Formula; Space group; System; Theory; Remark; Principal ¹⁷O hyperfine value (smallest in size) [MHz]; Principal ¹⁷O hyperfine value (middle in size) [MHz]; Principal ¹⁷O hyperfine value (largest in size) [MHz]; Core-polarization part of the isotropic ¹⁷O hyperfine coupling [MHz]
HfO2; Pca21; vacancy of Hf next to a vacancy of O, charge -3, spin 1/2, on the O site with 3 Hf at a mean 2.10 Å, about C1 symmetry, nucleus: O with 4 Hf at 2.07 to 2.25 Å, 5.41 Å from the atom with the most spin; HSE06 hybrid DFT; the electron may be partly the host's own; -13.9; -14.0; -19.8; 1.24